Calculated properties

- Ge(111):H (1 H per top Ge), etch step (*Ge)2GeBr2 + HBr(g) → (*Ge)GeBr3 + *GeH (HBr breaking the Ge-Ge back bond; once the site has reacted with 1 HBr), supercell cross-section 1.25 nm²: HSE06-D3(BJ)//r2SCAN+rVV10 (remark: its k-points omit Γ, so the gap may be too wide) calculated gap of the thin slab with its surface states (before the step) 1.79 eV, highest occupied level of the slab (before the step, relative to vacuum) -5.39 eV, lowest unoccupied level of the slab (before the step, relative to vacuum) -3.60 eV, calculated gap of the thin slab with its surface states (at the transition state) 0.98 eV, calculated gap of the thin slab with its surface states (with the products adsorbed) 1.20 eV
- otherwise hydrogen-covered (11-20) face of 4H-SiC, reaction SiCl3CH3(g) → SiCl2CH3* + Cl* (dissociative adsorption; SiCl2CH3 goes to the C atom and Cl to the Si atom) at two bonded surface atoms (bare Si and bare C), slab area 1.07 nm² per cell: HSE06-D3(BJ)//r2SCAN+rVV10 (remark: its k-points omit Γ, so the gap may be too wide) calculated gap of the thin slab with its surface states (before the step) 2.69 eV, highest occupied level of the slab (before the step, relative to vacuum) -5.43 eV, lowest unoccupied level of the slab (before the step, relative to vacuum) -2.74 eV, calculated gap of the thin slab with its surface states (at the transition state) 3.02 eV, calculated gap of the thin slab with its surface states (with the products adsorbed) 4.38 eV
- amorphous SiO2 with 4.1 OH per nm², reaction O-H* + Si2Cl6 → O-SiCl3* + SiHCl3 (first ligand exchange; SiCl3 = trichlorosilyl), 1.45 nm² cell: HSE06-D3(BJ)//r2SCAN+rVV10 (remark: one patch of a glass that a learned potential made) calculated gap of the thin slab with its surface states (before the step) 7.32 eV, highest occupied level of the slab (before the step, relative to vacuum) -9.09 eV, lowest unoccupied level of the slab (before the step, relative to vacuum) -1.78 eV, calculated gap of the thin slab with its surface states (at the transition state) 4.64 eV, calculated gap of the thin slab with its surface states (after the step, with any gaseous product gone) 7.32 eV, highest occupied level of the slab (after the step, with any gaseous product gone, relative to vacuum) -9.26 eV
- adsorbate-free Cu2O(111), etch step SOCl2(g) → Cl (on 1 Cu) + SOCl (on 3 Cu), with the surface's Cu-Cu and Cu-Cu formed, and Cu-Cu, Cu-Cu, Cu-Cu and Cu-Cu parted (SOCl2 breaking its S-Cl bond), supercell cross-section 1.24 nm²: HSE06-D3(BJ)//r2SCAN+rVV10 (remark: the surface is metastable, as it has a lower form) calculated gap of the thin slab with its surface states (before the step) 2.05 eV, highest occupied level of the slab (before the step, relative to vacuum) -5.85 eV, lowest unoccupied level of the slab (before the step, relative to vacuum) -3.80 eV
- β-Si3N4(0001) surface with 6.0 NH2 groups and 6.0 NH groups per nm², etch step (*N)2(*NH)SiF + HF(g) + H2O(g) → (*N)2SiF2···*NH2 + H2O(g) (HF adding across the Si-N back bond (to *NH), with H2O as the proton's relay; biaxially strained by -4%), supercell cross-section 1.38 nm²: HSE06-D3(BJ)//r2SCAN+rVV10 (remark: other bonds change too) calculated gap of the thin slab with its surface states (after the step, with any gaseous product gone) 4.24 eV, highest occupied level of the slab (after the step, with any gaseous product gone, relative to vacuum) -4.99 eV, lowest unoccupied level of the slab (after the step, with any gaseous product gone, relative to vacuum) -0.75 eV
- GaN(10-10), with one NH2 on each top Ga and one H on each top N, reaction NH2* + MeOH → OMe* + NH3 (surface group's replacement), 0.99 nm² cell: HSE06-D3(BJ)//r2SCAN+rVV10 calculated gap of the thin slab with its surface states (before the step) 3.57 eV, highest occupied level of the slab (before the step, relative to vacuum) -5.72 eV, lowest unoccupied level of the slab (before the step, relative to vacuum) -2.15 eV, calculated gap of the thin slab with its surface states (at the transition state) 3.55 eV, calculated gap of the thin slab with its surface states (after the step, with any gaseous product gone) 3.58 eV, highest occupied level of the slab (after the step, with any gaseous product gone, relative to vacuum) -5.77 eV
- diamond(100)-(2×1) with each dimer atom capped by one H, etch step (*C)2(*CH)CH + H2O(g) → (*C)2CH(OH) + *CH2 (H2O breaking the C-C dimer bond), supercell cross-section 1.01 nm²: r2SCAN+rVV10 (remark: its k-points omit Γ, so the gap may be too wide; the saddle may be that of another motion) calculated gap of the thin slab with its surface states (at the transition state) 1.48 eV
- Si(111):H (1 H per top Si), etch step (*Si)SiBr3 + HBr(g) → *SiH + SiBr4(g) (HBr breaking the last Si-Si back bond; once the site has reacted with 2 HBr), supercell cross-section 1.15 nm²: HSE06-D3(BJ)//r2SCAN+rVV10 (remark: its k-points omit Γ, so the gap may be too wide) calculated gap of the thin slab with its surface states (before the step) 1.91 eV, highest occupied level of the slab (before the step, relative to vacuum) -5.68 eV, lowest unoccupied level of the slab (before the step, relative to vacuum) -3.77 eV